Simulation summary

At the DFT-HSE06 level, ZrPtGa2 (Cmcm) shows a theoretical VBM–CBM gap of 0.00 eV.
At the rev-vdW-DF2 level, NaCl-type SrO (under uniaxial strain of -2.4% in the [111] direction, other dimensions fixed) shows an energy difference ΔE with respect to the unstrained lattice of 5.180 meV per atom and a longitudinal stress in uniaxial tension (+) or compression (−) of -3.954 GPa.
At the DFT-PBEsol level, LiZrNO (Pmmn) shows an atomic volume of 10.8 Å³ per atom.
According to DFT-r2SCAN, ordered Mg0.4Zn0.6S0.6Te0.4 (R3m) (uniaxial strain ε = +1% along [1-100]) has a softest optical mode frequency at q = 0 (negative if unstable) of 29.59 cm⁻¹.